Calculations on In2PbGeTe2 (Cm) with rVV10 yield a ΔH_mix relative to InGeTe (R-3m) and InPbTe (R-3m) of 0.478 meV per atom.